First-principles data

Within r2SCAN, Cu<sub>3</sub>Pd<sub>2</sub> (C2/m, #12) is found to have a cell volume per atom of 13 Å³ per atom.
Rb₃KBi₄O₁₂ (No. 123) was studied in r2SCAN, where its cell volume per atom equals 15 Å³ per atom.
Bi<sub>2</sub>Ir<sub>3</sub>S<sub>2</sub> (R-3m, #166) was studied in r2SCAN, where its cell volume per atom equals 20 Å³ per atom.
Within rev-vdW-DF2, TiTe<sub>5</sub> (Cmcm, #63) is found to have a cell volume per atom of 32 Å³ per atom.